* Ru substituting for Al at the coincidence interface of NiAl(110) with N-terminated wurtzite AlN(000-1), one solute atom per 0.93 nm², matched at 8:11 surface cells, rotated by 12.4°, AlN strained by 3.7% and -2.7%: DFT-r2SCAN (remark: not checked against measurements; an idealized interface, with no sites tried inside the AlN; the conductor would break within itself first) free-surface segregation energy from a substitutional site in bulk NiAl (negative if bound), solute on the NiAl fracture surface -0.65 eV